DFT results

One Xe atom in amorphous H12Si108 (a-Si:H, 10 at.% H) (most stable site in a single supercell, center 2.55 Å from the nearest unperturbed host atom, shortest guest–host distance d(Xe–H) = 2.72 Å) was studied in r2SCAN on r2SCAN+rVV10 geometries (remark: not checked against measurements; a learned potential made the glass), where its binding energy of the dissolved species in the host (free gas as zero, negative if bound) equals 0.21 eV.